Simulation summary

* InGaZnO4 (amorphous), Ga atom (bonded to 4 O at 1.83 to 1.93 Å), pristine, quenched model 6: HSE06 on r2SCAN geometries (remark: such values missed their lab check; a learned potential made the glass) nuclear quadrupole coupling constant C_Q of ⁷¹Ga 18.3 MHz